First-principles data

## reaction MoO2Br2* + SiH3* → MoO2Br* + SiH3Br* on Si-terminated hexagonal MoSi2(10-11)
optB88-vdW//rev-vdW-DF2 results
remark: this method puts whole depositions too far uphill
reaction energy with each species adsorbed separately: 0.43 eV

## the reaction Ru(PhEt)(chd)* → Ru(chd)* + PhEt* on Ru(10-11), PhEt: ethylbenzene, chd: 1,3-cyclohexadiene
r²SCAN+rVV10//rev-vdW-DF2 results
remark: this method puts whole depositions too far uphill
reaction energy with each species adsorbed separately: -3.48 eV

## reaction MoH((CH3)3CN)2Cl* → Mo((CH3)3CN)2Cl* + H* on Mo(110)
optB88-vdW//rev-vdW-DF2 results
remark: this method puts whole depositions too far uphill; a ligand is bound by another atom than usual
reaction energy with each species adsorbed separately: 0.33 eV

## amorphous SiO2 with an areal OH density of 4.1 groups/nm², reaction O-H* + (O)2GaEt* → (O)3Ga* + C2H6 (later ligand exchange; following O-H* + GaEt3 → O-GaEt2* + C2H6 and then O-H* + O-GaEt2* → (O)2GaEt* + C2H6; the grafted Ga is bonded to two O of the surface), surface cell area 1.45 nm²
rev-vdW-DF2//r²SCAN+rVV10 results
remark: not checked against measurements; may be largely strain; one patch of a glass that a learned potential made
ΔE_rxn (separated products): 1.01 eV
reaction energy, final state = products on the surface before desorption: 0.73 eV
E_des (product): 0.28 eV

## hydroxylated rutile SnO2(110) with terminal OH at 4.7 nm⁻² and bridging OH at 4.7 nm⁻², reaction O-H* + InCl3 → O-InCl2* + HCl (first ligand exchange), surface cell area 1.29 nm²
RPBE//r²SCAN+rVV10 results
remark: not checked against measurements; other bonds change too; sensitive to the slab's thickness
energy of the separated products relative to the separated reactants: 0.36 eV
product-complex energy relative to the separated reactants (products adsorbed, not yet desorbed): 0.43 eV
E_des (product): -0.07 eV

## a-HfO2 slab with 6.7 surface OH per nm², reaction O-H* + Hf(MeCp)2Me(OMe) → O-Hf(MeCp)2(OMe)* + CH4 (Hf(MeCp)2Me(OMe) = methoxo(methyl)bis(methylcyclopentadienyl)hafnium), 1.19 nm² surface unit cell
rev-vdW-DF2//r²SCAN+rVV10 results
remark: not checked against measurements; one patch of a glass that a learned potential made
ΔE_r for forming the adsorbed products from the non-interacting reactants: -2.59 eV
reaction energy between isolated reactants and isolated products: -2.32 eV
byproduct desorption energy, E_des: 0.28 eV

## step WBr* + H* ⟶ HBr* + W* on the W(110) slab
RPBE//rev-vdW-DF2 results
remark: this method puts whole depositions too far uphill
reaction energy with each species adsorbed separately: 2.48 eV

## amorphous Si3N4 with 4.3 NH2 and 4.3 NH per nm², reaction N-H* + Hf(MeCp)2Me(OMe) → N-Hf(MeCp)2(OMe)* + CH4 (Hf(MeCp)2Me(OMe) = methoxo(methyl)bis(methylcyclopentadienyl)hafnium) at a full inhibitor layer of acetylacetone (enol) (bound by Hacac + NH2* → C5H7O2* + NH3; 3.4 per nm²), less one molecule per cell,, 1.16 nm² cell
ωB97M-V//r²SCAN+rVV10 results
remark: not checked against measurements; its edge-sharing tetrahedra may be unusually reactive; one patch of a glass that a learned potential made; the separated products may be too high; the slab has a lower form
reaction energy between isolated reactants and isolated products: -0.28 eV

## the reaction SiF(CH3)3* → SiF(CH3)2* + CH3* on Ir(111)
r²SCAN+rVV10//rev-vdW-DF2 results
remark: not checked against measurements
reaction energy with each species adsorbed separately: -1.03 eV

## clean (111) surface of copper, reaction TaCl5 → TaCl4* + Cl* at a full inhibitor layer of aniline (bound by aniline → C6H6N* + ½ H2; 5.4 per nm²), less one molecule per cell,, 1.48 nm² surface unit cell
optB88-vdW//r²SCAN+rVV10 results
remark: not checked against measurements
ΔE_r for forming the adsorbed products from the non-interacting reactants: 1.69 eV

## Si(111) covered by 1 ML H (one per top Si atom), etch step (*Si)SiHF2 → *SiF + SiHF(g) (SiHF leaving), surface unit cell of 1.15 nm²
rev-vdW-DF2//r²SCAN+rVV10 results
remark: r2SCAN+rVV10 missed its lab check on desorption
ΔE_rxn (to separated products): 2.60 eV

## reaction Pt(MeCp)(CH3)2* → Pt(CH3)2* + (MeCp)* on Si-terminated PtSi(011) (axes b < a < c)
rev-vdW-DF2 results
remark: this method puts whole depositions too far uphill; a pose with a barely broken bond is lower
reaction energy with each species adsorbed separately: -0.61 eV